DFT results

## kononovite (NaMg(SO₄)F), (100) face, O termination above O and NaMgSF
r2SCAN meta-GGA results
energy of occupied surface states above the valence band maximum: 0.27 eV
energy of the lowest unoccupied surface state below the CBM: 0.23 eV
mean in-plane tensile surface stress: 0.9 N/m

## FeNiP in P-62m, (11-21) surface, ending in NiP over Fe
r2SCAN meta-GGA results
vacuum work function: 4.73 eV

## orthorhombic Al₄CO₄ in Cmc2₁, no. 36, Al monovacancy, Wyckoff position 8b at (0.23, 0.34, 0.79), most favourable chemical potential limit for the defect
r²SCAN with HSE06 band edges results
remark: further charges may be stable
midgap formation energy: 8.24 eV

## trigonal magnesium zinc nitride MgZn₂N₂(0001) in P-3m1, no. 164, Zn termination above N
r2SCAN meta-GGA results
outward displacement of the outermost Zn atoms relative to the slab centre: -0.06 Å

## alpha-quartz SiO₂ in P3₂21, no. 154, C-vacancy pair (C_Si–V_O)
PBE0 results
(-2/-1) defect level above the top of the valence band: 7.97 eV

## orthorhombic platinum tin selenide PtSnSe(100) in Pca2₁, no. 29, SnSe termination above 2 Pt, from the bulk band edges
r2SCAN meta-GGA results
ionisation energy: 5.18 eV

## hexagonal intermetallic LaRhSn(11-20) in P-62m, no. 189, Sn termination above 2 La and, on the other side, 2 Sn termination above 3 Rh
r2SCAN meta-GGA results
mean surface excess energy per unit area: 1.12 J/m^2
tensile surface stress averaged over both faces and all in-plane directions: 1.3 N/m

## orthorhombic barium aluminum oxide BaAl₄O₇ in Pmn2₁, no. 31, interstitial Al
r²SCAN with HSE06 band edges results
remark: further charges may be stable
E_ZPL (electron capture, initial charge +3): 3.29 eV
Franck-Condon shift d_FC for capture of an electron by a center of charge +3: 3.00 eV

## CaRu₀.₅Rh₀.₅O₃ in Pnma, no. 62, configurationally random alloy
r2SCAN meta-GGA results
formation energy per atom: -2.01 eV atom⁻¹

## rhombohedral Ba₃(AsO₄)₂ in R-3m, no. 166, Ba monovacancy, Wyck. 6c, x/a = 0, y/b = 0, z/c = 0.21
r²SCAN with HSE06 band edges results
emission FWHM at 300 K for electron capture in charge state -1: 0.76 eV

## monoclinic chromium rhodium selenide CrRh₂Se₄ in C2/m, no. 12
r2SCAN meta-GGA results
formation energy per atom: -0.56 eV atom⁻¹

## nitratine (NaNO3) in R-3c, (10-11) surface, ending in half a plane of NaO2 over NO, from the bulk band edges
r2SCAN meta-GGA results
ionisation energy: 6.63 eV

## monoclinic BaYCoMnO₅(100) in Pm, no. 6, BaYO₂ termination above CoMnO₃ and, on the other side, CoMnO₃ termination above BaYO₂
r2SCAN meta-GGA results
mean surface excess energy per unit area: 1.23 J/m^2
tensile surface stress averaged over both faces and all in-plane directions: 2.6 N/m

## C20H10F2N2O2 in P-1, H vacancy, site 2i at 0.11 0.28 0.38
r²SCAN+rVV10 with HSE06 band edges results
remark: further charges may be stable
(-1/0) defect level above the top of the valence band: 2.89 eV
(-1/0) defect level below the bottom of the conduction band: 0.86 eV

## wurtzite AlN in P63mc, Ni on Al's site, in the growth that favours it most
r²SCAN with HSE06 band edges results
formation energy at the VBM for charge state -3: 16.40 eV

## W5N6 in P63/mcm, neutral N vacancy, N-rich
r2SCAN meta-GGA results
formation enthalpy: 3.09 eV

## Ta5N6 in P63/mcm, (10-10) surface, ending in half a plane of TaN2 over Ta2N2
r2SCAN meta-GGA results
outward displacement of the outermost N atoms relative to the slab centre: -0.04 Å
outward displacement of the outermost Ta atoms relative to the slab centre: -0.15 Å

## hexagonal Bi(BF₄)₃ in P6₃/m, no. 176, H interstitial, in the growth limit that most favours this defect
r²SCAN with HSE06 band edges results
midgap formation energy: 0.30 eV

## cubic Hf₃SiO₈(110) in P-43m, no. 215, HfSiO₄ termination above 2 O, from the bulk band edges
r2SCAN meta-GGA results
ionisation energy: 7.06 eV

## monoclinic thallium rhodium oxide TlRhO₂ in P2₁/m, no. 11
r²SCAN+rVV10 results
energy cost of exfoliation per unit area (ΔE_exf): 28.9 meV/Å^2
E_exfol/atom: 61 meV per atom
monolayer E_vac − E_VBM: 3.58 eV

## luzonite-type In₃GaAs₄(110) in P-43m, no. 215, InGaAs₂ termination above As, from the bulk band edges
r²SCAN+rVV10 results
CBM depth below vacuum: 4.90 eV

## tetragonal calcium nickel phosphide CaNi₂P₂ in I4/mmm, no. 139
r2SCAN meta-GGA results
calculated bandgap energy: 0.00 eV

## tetragonal potassium nickel oxide K₂NiO₂(101) in I4/mmm, no. 139, K termination above O, from the bulk band edges
HSE06 hybrid DFT results
ionisation energy: 4.20 eV

## monoclinic silver gold oxide AgAuO₂ in P2₁/c, no. 14, Au antisite on the Ag site, at the chemical potentials of the host's decomposition phases
r²SCAN with HSE06 band edges results
remark: further charges may be stable
midgap formation energy: 0.46 eV